DFT results

Formula & Symmetry & Theory & Result \\
\hline
ZnPd3B & Cc & r²SCAN & modulus of elasticity in shear 37.2 GPa; tensile modulus 103 GPa; Poisson ratio (ν) 0.39; mass per unit volume 9.73 g cm⁻³; bulk modulus under hydrostatic loading 140 GPa; universal anisotropy index A^U 2.9 \\
hexagonal ErCuSn & P6$_3$/mmc & r²SCAN & optical reflectivity R at 450 nm 35 %; optical reflectivity R at 550 nm 48 %; optical reflectivity R at 633 nm 62 %; optical reflectivity R at 650 nm 63 % \\
tetragonal Ca$_2$PtAu$_3$Ge$_4$ & P-4m2 & r²SCAN & σ$_{abs}$/V for a small spherical nanoparticle in water at λ = 400–700 nm 26 μm²/μm³; σ$_{abs}$/V for a small spherical nanoparticle in water at λ = 700–1350 nm 5.1 μm²/μm³ \\
Sr2Pt4Ga3Sb & P-4m2 & r²SCAN & mean Bader basin volume V$_{Bader}$ of Sr 18.0 Å3; mean Bader basin volume V$_{Bader}$ of Pt 25.9 Å3; mean Bader basin volume V$_{Bader}$ of Ga 15.0 Å3; mean Bader basin volume V$_{Bader}$ of Sb 21.8 Å3 \\
rhombohedral Cu$_2$SnCl$_6$ & R3 & HSE06 & calculated minimum direct energy gap 2.18 eV; calculated band gap including spin-orbit coupling 2.11 eV; calculated minimum direct band gap with spin-orbit coupling 2.12 eV \\
tetragonal Ca$_2$VPt$_7$P$_3$ & I-4m2 & r²SCAN & N(E$_F$) including spin-orbit coupling 0.40 per eV per atom; cohesive energy including spin-orbit coupling 5.14 eV atom⁻¹ \\
orthorhombic KCdPO$_4$ & Cmcm & r²SCAN & mean Bader charge on potassium atoms 0.85 e; mean Bader charge on cadmium atoms 1.42 e; mean Bader charge on phosphorus atoms 3.85 e; mean Bader charge on oxygen atoms -1.53 e \\
tetragonal YMgAl$_2$ & P4/mmm & r²SCAN & shortest Mg–Al bond length 3.08 Å; shortest Y–Al bond length 3.08 Å \\
L12 Ni$_3$Pd & Pm-3m & r²SCAN & first-neighbor distance r(Ni–Ni) 2.55 Å; shortest Ni–Pd bond length 2.55 Å \\
Fe2Sn13 & P-1 & r²SCAN & N(E$_F$) including spin-orbit coupling 0.44 per eV per atom \\
Ti5Rh4In & P4/mmm & r²SCAN & worst-axis resistivity scaling figure of merit ρ$_0$ × λ 43.4 ×10⁻¹⁶ Ω m² \\
rhombohedral PbFeIn$_2$O$_6$ & R3 & HSE06 & calculated VBM–CBM gap 0.00 eV \\
CuC12N4H8Br2 & P-1 & r2SCAN+rVV10 shifted to the HSE06 gap & 589 nm refractive index along an indicatrix axis inclined at 19° to b 1.73; refractive index for 589 nm light polarised at an angle of 32° to the a-axis 1.91; n (λ = 589 nm, E at 19° to c) 2.11 \\
hexagonal LuPdAs & P-62m & r²SCAN & atomic volume 18.4 A^3/atom \\
monoclinic La$_2$AlGe$_2$ & C2/c & r²SCAN & mean Bader charge on lanthanum atoms 1.31 e; mean Bader charge on aluminum atoms 0.51 e; mean Bader charge on germanium atoms -1.56 e \\
triclinic KSbBrF$_3$ & P-1 & HSE06 & calculated VBM–CBM gap 4.70 eV \\